one-shot HSE06 on r2SCAN+rVV10 orbitals and geometries predicts that a free-standing (111) film of 2 cation layers cut from cubic (Fm-3m) HfO2 (bare) (remark: this method missed its lab check; the k-mesh can miss a band edge) has an ionisation energy (from the bulk band edge, mean of both faces) of 7.71 eV.